DFT results

At the PBEsol level, Hf2 N2 Se1 (space group P6$_{3}$/mmc) (under biaxial strain of +1.5% in the (0001) plane, other dimensions fixed) shows an energy relative to the unstrained cell of 8.525 meV/atom and a mean in-plane stress, positive in tension of 5.992 GPa.

At the PBEsol level, zinc silicate-III (space group Pnma) (+1% equibiaxial strain in (010)) shows an energy relative to the unstrained cell of 0.966 meV/atom and a mean in-plane stress, positive in tension of 1.242 GPa.

According to PET-MAD-S 1.6 (machine-learned potential), Y2AlInO6 (space group Cm) (-1% biaxial strain in the (100) plane) has an energy relative to the unstrained cell of 2.249 meV/atom and a mean in-plane stress, positive in tension of -2.811 GPa.

At the PET-OMat-S (machine-learned potential) level, Ag5Sn (space group P-62m) (+2% biaxial strain in the (0001) plane) shows an energy relative to the unstrained cell of 5.183 meV/atom and a mean in-plane stress, positive in tension of 2.002 GPa.

According to PBEsol, As3 Ga1 In3 Sb1 (space group Amm2) (+1.2% equibiaxial strain in (100)) has an energy relative to the unstrained cell of 2.544 meV/atom and a mean in-plane stress, positive in tension of 1.227 GPa.

According to PET-OMat-S (machine-learned potential), indium monosulfide (space group Pnnm) (under biaxial strain of +1% in the (100) plane, other dimensions fixed) (remark: doubtful: a control may not isolate what it is meant to, or may not be quite as described) has an energy relative to the unstrained cell of 0.904 meV/atom and a mean in-plane stress, positive in tension of 0.604 GPa.

According to mBEEF, 2H-silicon carbide (uniaxial [0001] strain of -3%) has an energy relative to the unstrained cell of 17.10 meV/atom and a uniaxial stress, positive in tension of -17.78 GPa.

According to BEEF-vdW, Cd3 Hg2 Mg1 S6 (space group P3m1) (uniaxial [11$\bar{2}$0] strain of -0.8%) has an energy relative to the unstrained cell of 0.288 meV/atom and a uniaxial stress, positive in tension of -0.357 GPa.